DFT results

Formula, Case, Theory, Wire-grid polarization extinction ratio (PER) at 275 nm [dB], Transmittance of the wire-grid polarizer at 275 nm [%]
trirutile zinc antimonate, "gap: HSE06, wavelength: 275, period: 100, width: 30, height: 150", "Meep, on r²SCAN with the gap of HSE06", 3.5, 87